* ordered Hf$_{0.5}$Ti$_{0.5}$O$_{2}$ [P$\bar{4}$m2], on the lattice of HfZrO4: GW (G₀W₀@LDA) computed band gap 3.55 eV [measured: Hf0.5Ti0.5O2 (orthorhombic, Pbcn): optical gap 3.42 eV (film, annealed, indirect allowed transition, XPS Hf:Ti 0.38:0.62, optical absorption)]
* CO$_{2}$ [C2/c]: DFT-PBE formation energy -0.77 eV/atom